Simulation summary

hydroxylated hexagonal La2O3(0001), with 10.0 OH per nm², surface O atom (bonded to H and 2 La, and to Mo of the adsorbate; donating an H bond to O; 0.3 Å below the adsorbate-free surface's top heavy atom) beside the adsorbed product of the step O-H* + MoO2Cl2 → O-MoO2Cl* + HCl, coverage 0.83 per nm² by HSE06 ΔSCF on r²SCAN+rVV10 geometries (remark: its lab check passed, but had no case like this; one of several forms of this termination; the surface is metastable, as it has a lower form; the product may have lower forms; a little less sure, as it converged slowly) => binding energy Eb of the oxygen 1s level with respect to the vacuum level of the surface without adsorbates (calibrated to one measured line) 535.32 eV
polar orthorhombic (Pca21) ZrO2 with Ca on 3.12% of the cation sites and compensating vacancies on 1.56% of the O sites, (111) film at +1% biaxial strain, one quasi-random Zr31CaO63 cell by r²SCAN+rVV10 => Z*(Ca), mean 2.54 e, Z*(Zr), mean 5.34 e, Z*(O), mean -2.67 e
the reaction Ir(Me-amd)(CO)2* → Ir(CO)2* + Me-amd* on Al/Ir-terminated IrAl(110), Me-amd: N,N'-dimethylacetamidinate by optB88-vdW//rev-vdW-DF2 (remark: the same calculation in rev-vdW-DF2 missed its lab check) => forward activation barrier from the adsorbed reactant 0.25 eV, transition-state energy referenced to the vapour-phase reactant -2.79 eV
pristine Mo(110), inhibitor layer of HCOOH (bound by HCOOH → CHO2* + ½ H2), 1.54 nm² supercell by RPBE//r²SCAN+rVV10 (remark: r2SCAN+rVV10 missed its lab check on layers' densities and losses) => reaction energy per added molecule from 0 to 0.7 per nm² -1.19 eV, reaction energy per added molecule from 0.7 to 1.3 per nm² -1.24 eV, reaction energy per added molecule from 1.3 to 2 per nm² -1.11 eV, reaction energy per added molecule from 2 to 2.6 per nm² -1.23 eV, reaction energy per added molecule from 2.6 to 3.9 per nm² -1.16 eV, reaction energy per added molecule from 3.9 to 5.2 per nm² -1.06 eV